Computed values

Crystal & Space group & Case & Theory & Result \\
\hline
orthorhombic antimony selenide & Pnma, #62 & Bi$_\text{Sb}$ center, 4c site, 6-fold coordinated by selenium, average site–Se distance 2.95 Å & r2SCAN+rVV10 & QTAIM charge of the Bi atom with the defect in the +2 charge state 1.18 e; QTAIM charge of the Bi atom with the defect in the 0 charge state 1.12 e \\
MgZn$_3$Se$_4$ & P$\bar{4}$3m, #215 & Bi$_\text{Mg}$ center, atomically ordered alloy & r2SCAN meta-GGA & QTAIM charge of the Bi atom with the defect in the +1 charge state 1.12 e \\
indium aluminum arsenide InAl3As4 & P-43m & bismuth dopant on an aluminum site, alloy with an ordered atomic arrangement & r2SCAN meta-GGA & QTAIM charge of the Bi atom with the defect in the +2 charge state 0.63 e; QTAIM charge of the Bi atom with the defect in the +1 charge state 0.68 e; QTAIM charge of the Bi atom with the defect in the 0 charge state 0.73 e \\